Computed values

- a free-standing (-101) film of 8 cation layers cut from monoclinic (P21/c) ZrO2, with 1 × (3 O replaced by 2 N) on each face per 35 Å² cell: r2SCAN+rVV10 (remark: not checked against measurements) mean bond length in cation plane 1 from each surface, averaged over both sides 2.054 Å, mean bond length in cation plane 2 from each surface, averaged over both sides 2.157 Å, mean bond length in cation plane 3 from each surface, averaged over both sides 2.173 Å, mean bond length in cation plane 4 from each surface, averaged over both sides 2.148 Å
- free-standing HfO2 slab (parent phase: tetragonal P42/nmc, orientation: (101), cation layers: 5), indices for (a, b, c) = (3.6, 3.6, 5.2) Å, 3 H2O(ads) per 45 Å² on each side: r2SCAN+rVV10 (remark: not checked against measurements; it may have no barrier to the lower form; only metastable) mean bond length in cation plane 1 from each surface, averaged over both sides 2.105 Å, mean bond length in cation plane 2 from each surface, averaged over both sides 2.124 Å, mean bond length in cation plane 3 from each surface, averaged over both sides 2.134 Å